Simulation summary

Q: What does r²SCAN give for Mo₂SiO₆ (space group C2/m, no. 12)?
A: The V/N is 9.5 Å^3/atom.

Task: estimate the r²SCAN result for Ag₄RuO₅ (space group P1̄, no. 2).
Answer: V/N 13.6 Å^3/atom

Task: estimate the r2SCAN+rVV10 result for CuTiTeO₅ (space group P2₁/c, no. 14).
Answer: V/N 11.5 Å^3/atom

Task: estimate the r2SCAN+U result for NiAu₂ZrO₄ (space group C2/m, no. 12).
Answer: V/N 13.5 Å^3/atom